Calculations on Mn2SiS4 in Pnma with DFT-PBEsol yield an E_form of -0.56 eV atom⁻¹. With DFT-r2SCAN, we obtain for Sr2GaSbO6 in I4/m, No. 87 a high-frequency dielectric constant ε_∞ (r2SCAN) of 3.99.